First-principles data

Ta2WSn [Ama2] / DFT-HSE06 (remark: doubtful: it includes the strain energy of another functional's geometry) / W3Sn–Ta3Sn mixing energy (Pm-3n endmembers as reference) -87.96 meV per atom